Calculated properties

Calculations on YAl$_7$N$_8$ (space group Cmmm) with GGA-PBEsol yield a unit-cell edge length a of 5.915 Å, a lattice constant b of 8.313 Å, a unit-cell parameter c of 5.942 Å, a D$_{calc}$ of 4.431 g/cm^3 and an average nearest-neighbor distance of 2.009 Å. With GGA-PBEsol, we obtain for SnSi2 (space group Cm) a unit-cell edge length a of 15.19 Å, a lattice constant b of 4.086 Å, a unit-cell parameter c of 9.785 Å, a D$_{calc}$ of 3.979 g/cm^3, an average nearest-neighbor distance of 2.431 Å and a β (conventional cell) of 106.0 °.